Simulation summary

Ag2PbS2 (I41/amd, No. 141) | DFT-r2SCAN | mean electron mass 0.23 electron masses
C3BrN (P21/m, No. 11), at 4 GPa | PBEsol+D3 | mean electron mass 0.73 electron masses
Hf2CN4 (P-3m1, No. 164), +3% biaxial strain in the (0001) plane, other dimensions held | DFT-HSE06 | mean electron mass 0.85 electron masses
Ca2Sr2Sb2Se (I4/mmm, No. 139), on the lattice of Sr2Ca2Sb2S | DFT-PBEsol | mean electron mass 0.23 electron masses
CdZn2Te3 (Cmc21, No. 36) | DFT-r2SCAN | mean electron mass 0.11 electron masses
TiO2-B, +4.5% shear strain between [001] and [010] | DFT-r2SCAN | mean electron mass 2.14 electron masses [lab value: unstrained TiO2 (anatase, I41/amd): electron mass 1 m_e (single crystal)]
Rh3Li2NaS6 (R-3, No. 148), +0.8% uniaxial strain along [0001] | DFT-PBEsol | mean electron mass 0.38 electron masses
BiSF (P63mc, No. 186) | TASK | mean electron mass 0.61 electron masses
C22H18N4O6S2 (P21/c, No. 14), +1.5% uniaxial strain along [100] | r2SCAN+D3(BJ) (remark: doubtful) | mean electron mass 5.39 electron masses
Si2HCl5 (P21/c, No. 14), at 1 GPa | vdW-DF2 | mean electron mass 2.35 electron masses
2H-SnS2, +2.4% shear strain between [1-100] and [11-20] | r2SCAN+D3(BJ) | mean electron mass 0.43 electron masses
IBr3 (P-1, No. 2), at 3 GPa | DFT (LDA) (remark: doubtful) | mean electron mass 0.26 electron masses
Al2CuAgS4 (I-42m, No. 121), at 20 GPa | DFT-HSE06 | mean electron mass 0.44 electron masses
SnC2O4 (C2/c, No. 15), -1% biaxial strain in the (001) plane | rev-vdW-DF2 (remark: doubtful) | mean electron mass 4.07 electron masses
C2H5F6N2Sb (P21/c, No. 14) | HSE06+D3 | mean electron mass 1.23 electron masses
C4H9N (P21/c, No. 14), +2.25% shear strain between [100] and [010] | r2SCAN+D3(BJ) (remark: doubtful: the cell may not be fully relaxed) | mean electron mass 1.27 electron masses